Computed values

* clean (111) surface of rhodium, Cl atom (bonded to Si) of intact adsorbed SiCl4, coverage 1.01 per nm²: RPBE ΔSCF on r2SCAN+rVV10 geometries (remark: its lab check passed, but had no case like this; at best metastable, as a reacted form is lower; a charge-transfer final state, so the main line may lie higher) Cl 2p3/2 core-electron binding energy (CEBE) from EF on a scale anchored to one measured line 200.57 eV
* Mo(110) with one threefold-site O atom per two top-layer Mo atoms (2×1 periodicity), Cl atom (in Cl4Mo; bonded to Mo, and to 3 Mo of the surface) of reacted MoCl5 (split into Cl4Mo (on Mo and O) and Cl (on Mo)), coverage 0.89 per nm²: RPBE ΔSCF on r2SCAN+rVV10 geometries (remark: its lab check passed, but had no case like this; other products may be lower) Cl 2p3/2 core-electron binding energy (CEBE) from EF on a scale anchored to one measured line 199.09 eV
* clean (111) surface of iridium, Cl atom (bonded to 3 Ir of the surface) of reacted MoOCl4 (split into Cl3MoO (on Ir) and Cl (on Ir)), coverage 0.98 per nm²: RPBE ΔSCF on r2SCAN+rVV10 geometries (remark: its lab check passed, but had no case like this; other products may be lower) Cl 2p3/2 core-electron binding energy (CEBE) from EF on a scale anchored to one measured line 198.81 eV
* a-SiO2 with OH coverage of 4.1 nm⁻², Cl atom (in Cl3Si2; bonded to Si; one of 3 alike) of the adsorbed product of the step O-H* + (O)2Si(SiCl3)Cl* → (O)3Si(SiCl3)* + HCl (earlier: Si2Cl6 binds at O-H and loses Cl as HCl, then the grafted group loses Cl as HCl to another O-H; SiCl3 = trichlorosilyl), coverage 0.69 per nm²: r2SCAN ΔSCF on r2SCAN+rVV10 geometries (remark: its lab check passed, but had no case like this; one small patch, and a learned potential made the glass; the surface is metastable, as it has a lower form; the product may have lower forms) Cl 2p3/2 XPS peak position on a binding-energy scale zeroed at the adsorbate-free surface's vacuum level and calibrated with one measured line 205.89 eV
* hydroxylated (-111) surface of monoclinic ZrO2 with 4.5 bridging OH groups per nm², Cl atom (bonded to Mo, and to Zr of the surface; accepting an H bond from O) of intact adsorbed MoO2Cl2, coverage 0.75 per nm²: r2SCAN ΔSCF on r2SCAN+rVV10 geometries (remark: its lab check passed, but had no case like this; a bond of the surface opens) Cl 2p3/2 XPS peak position on a binding-energy scale zeroed at the adsorbate-free surface's vacuum level and calibrated with one measured line 203.04 eV
* hydroxylated monoclinic HfO2(-111), with 2.3 terminal OH and 2.3 bridging OH per nm², Cl atom (bonded to Si, and to Hf of the surface; one of 3 alike) of intact adsorbed Si2Cl6, coverage 0.76 per nm²: HSE06 ΔSCF on r2SCAN+rVV10 geometries (remark: its lab check passed, but had no case like this; partly dissociated, with a bond stretched by over 18%; at best metastable, as a reacted form is lower) Cl 2p3/2 XPS peak position on a binding-energy scale zeroed at the adsorbate-free surface's vacuum level and calibrated with one measured line 203.59 eV
* bare alpha-Al2O3 (0001), Cl atom (bonded to Al of the surface) of reacted Cl2 (split into Cl (on O) and Cl (on Al)), coverage 0.73 per nm²: r2SCAN ΔSCF on r2SCAN+rVV10 geometries (remark: its lab check passed, but had no case like this; other products may be lower) Cl 2p3/2 XPS peak position on a binding-energy scale zeroed at the adsorbate-free surface's vacuum level and calibrated with one measured line 202.78 eV
* gaseous silicon tetrachloride (SiCl4), Cl atom (bonded to Si; one of 4 alike), isolated molecule: HSE06 ΔSCF on r2SCAN+rVV10 geometries Cl 2p3/2 ionization potential (IP, relative to vacuum, aligned to one experimental line) 206.72 eV, Cl 2p3/2 core-level shift with respect to H-bound Cl in gaseous HCl -0.67 eV
* clean (010) face of orthorhombic NiSi (Pnma, shortest axis b), Cl atom (in Cl3Ta; bonded to Ta) of reacted TaCl5 (split into Cl3Ta (on Ni and Si) and 2 × Cl (on Si)), coverage 0.89 per nm²: PBEsol ΔSCF on r2SCAN+rVV10 geometries (remark: its lab check passed, but had no case like this; the thin slab distorts; the surface is metastable, as it has a lower form; other products may be lower) Cl 2p3/2 core-electron binding energy (CEBE) from EF on a scale anchored to one measured line 198.81 eV
* bare RuAl(110) surface, Cl atom (bonded to W, and to Al and 2 Ru of the surface) of intact adsorbed WCl6, coverage 1.00 per nm²: RPBE ΔSCF on r2SCAN+rVV10 geometries (remark: its lab check passed, but had no case like this; at best metastable, as a reacted form is lower) Cl 2p3/2 core-electron binding energy (CEBE) from EF on a scale anchored to one measured line 199.44 eV
* bare NiAl(110), Cl atom (bonded to Mo, and to Al of the surface; one of 2 alike) of intact adsorbed MoO2Cl2, coverage 1.08 per nm²: PBEsol ΔSCF on r2SCAN+rVV10 geometries (remark: its lab check passed, but had no case like this) Cl 2p3/2 core-electron binding energy (CEBE) from EF on a scale anchored to one measured line 198.56 eV
* clean (0001) surface of cobalt, Cl atom (in Cl3Hf; bonded to Hf; one of 2 alike) of the adsorbed product of the step HfCl4 → HfCl3* + Cl*, coverage 1.19 per nm²: PBEsol ΔSCF on r2SCAN+rVV10 geometries (remark: its lab check passed, but had no case like this; the product may have lower forms) Cl 2p3/2 core-electron binding energy (CEBE) from EF on a scale anchored to one measured line 198.72 eV
* structurally distorted (100)-oriented cubic TaN with a bare surface, Cl atom (bonded to Al) of intact adsorbed AlCl3, coverage 0.65 per nm²: RPBE ΔSCF on r2SCAN+rVV10 geometries (remark: its lab check passed, but had no case like this; the thin slab distorts; the surface is metastable, as it has a lower form; the slab is probably too thin, so it may be 0.4 eV off) Cl 2p3/2 core-electron binding energy (CEBE) from EF on a scale anchored to one measured line 200.30 eV
* Si3N4 (amorphous, 4.3 NH2 + 4.3 NH per nm²), Cl atom (bonded to Si; accepting an H bond from N) of intact adsorbed SiH2Cl2, coverage 0.86 per nm²: r2SCAN ΔSCF on r2SCAN+rVV10 geometries (remark: its lab check passed, but had no case like this; one small patch, and a learned potential made the glass; the surface is metastable, as it has a lower form) Cl 2p3/2 XPS peak position on a binding-energy scale zeroed at the adsorbate-free surface's vacuum level and calibrated with one measured line 202.52 eV
* bare a-InGaZnO4, Cl atom (in Cl2HSi; bonded to Si, and to Zn of the surface) of reacted SiHCl3 (split into Cl2HSi (on O and Zn) and Cl (on Ga)), coverage 0.86 per nm²: HSE06 ΔSCF on r2SCAN+rVV10 geometries (remark: its lab check passed, but had no case like this; one small patch, and a learned potential made the glass; other products may be lower) Cl 2p3/2 XPS peak position on a binding-energy scale zeroed at the adsorbate-free surface's vacuum level and calibrated with one measured line 206.37 eV
* gaseous dichlorodimethylsilane (SiMe2Cl2), Cl atom (bonded to Si; one of 2 alike), isolated molecule: PBEsol ΔSCF on r2SCAN+rVV10 geometries Cl 2p3/2 ionization potential (IP, relative to vacuum, aligned to one experimental line) 205.81 eV, Cl 2p3/2 core-level shift with respect to H-bound Cl in gaseous HCl -1.58 eV